Simulation summary

| Crystal | Space group | System | Functional | Net moment [μB per atom] |
|---|---|---|---|---|
| MnNi5 | P-62m | (10-10) surface, 3.7 Å film | r²SCAN | 1.32 |
| CoNi2Al2 | - | slab cut parallel to the (001) plane, ~7 Å thick, indexed on the ordered crystal's axes, outermost Ni replaced by Cu | r²SCAN | 0.08 |
| orthorhombic FeCoB2 | #38 | - | DFT-LDA | 0.13 |
| orthorhombic Co5NiGa6 | #65 | (010) facet, thickness t = 18.1 Å | HISS | 0.64 |
| CoRuPt2Ni3 | Imm2 | - | r²SCAN | 0.85 |
| cubic MnTiF6 (manganese hexafluorotitanate) | #225 | - | r2SCAN+rVV10 | 0.62 |
| tetragonal Ba2VO4 | #139 | - | r²SCAN | 0.14 |
| monoclinic RuCo2Ni3Al6 | #10 | - | MS-PBEl | 0.07 |